Within r2SCAN with HSE06 band edges, a C atom occupying an O lattice site (CO) in α-ZnP₂O₆ (Wyckoff site 8f, x = 0.15, y = 0.26, z = 0.19, optimal growth conditions for forming this defect) is found to have a formation energy with Fermi level in mid gap of 4.31 eV.